We ran r2SCAN on r2SCAN+rVV10 geometries on the reaction B-N + HBr → B-Br + H-N of one molecule with one B-N bond in amorphous SiBCN with 8% H (modelled as Si28B24N54C8H10) (at one 1.44 Å bond picked as typical, with the attacked B bonded to 2 N and 1 C, and the leaving N to 2 B and 1 Si at angles of 98° and 129° to the bond) (remark: the same calculation in r2SCAN+rVV10 missed its lab check on reaction energies; the glass is a bond-switching model; this glass's gap and easiest reactions may be those of defects; the attacked bond doesn't fully break) and found that its reaction energy (from the free gas and the empty glass, negative if favourable) is 0.92 eV.
When Si₂H₆* → 2 SiH₃* on Cl-precovered Ir(111) (7.8 Cl/nm²) (cell cross-section 1.03 nm^2) is calculated with RPBE//rev-vdW-DF2 (remark: not checked against measurements; the layer rearranges into a higher form than its reference, and a lower one may exist; a pose with a barely broken bond is lower; an adsorbed state may be short-lived; it may split as it lands; a bond is so stretched that an adsorbate may be little more than its pieces; the search may have missed a lower arrangement of the layer), the reaction energy (each species adsorbed separately) is -1.62 eV.
When the reaction Al(N(CH3)2)(Cp)* → Al(Cp)* + N(CH3)2* on Al-terminated D023-ZrAl3(110) is calculated with RPBE//rev-vdW-DF2 (remark: this method puts whole depositions too far uphill), the reaction energy (each species adsorbed separately) is -0.38 eV.
We ran optB88-vdW//rev-vdW-DF2 on the reaction Al(acac)(CH3)* → Al(acac)* + CH3* on Al/Cu-terminated η2-CuAl(001) (axes b < c < a) (acac: acetylacetonate) (remark: this method puts whole depositions too far uphill) and found that its reaction energy (each species adsorbed separately) is 0.60 eV.
When the elementary step HCOOH* → COOH* + H* on the Ru(101̄5) surface precovered by 1.2 chd nm⁻² (1.69 nm² cell, chd: 1,3-cyclohexadiene) is calculated with rev-vdW-DF2 (remark: not checked against measurements), the reaction energy (each species adsorbed separately) is -0.65 eV.
We ran rev-vdW-DF2 on CH₃C(a) → CH₃(a) + C(a), RuAl(110), Al/Ru termination (remark: not checked against measurements) and found that its reaction energy (each species adsorbed separately) is 0.54 eV.
We ran optB88-vdW//rev-vdW-DF2 on the dissociation of AlH(CH₃)₂* into AlH(CH₃)* and CH₃* on the Al/Ni-terminated NiAl(110) surface precovered with 22.4 Ni atoms per nm² (cell cross-section 0.94 nm^2) (remark: this method puts whole depositions too far uphill; the surface itself rearranges; the program warned about an electronic state; the layer rearranges into a higher form than its reference, and a lower one may exist; an adsorbed state may be short-lived; it may split as it lands; the layer rearranges into a lower form than its reference) and found that its reaction energy (each species adsorbed separately) is -0.10 eV.
When the ligand transfer F* + SiCl4 → Cl* + SiFCl3, which hands Cl to a top Al atom (originally bonded to 3 O and 3 F; already with 2 Cl in place of as many F) on fluorinated (0001)-oriented alpha-phase Al₂O₃, fluorine areal density 15.3×10¹⁴ cm⁻² (1.37 nm^2 surface supercell) is calculated with RPBE//r2SCAN+rVV10 (remark: not checked against measurements; a state may be metastable), the reaction energy (from the separated reactants to the separated products, in the surface's lowest form found) is 1.13 eV.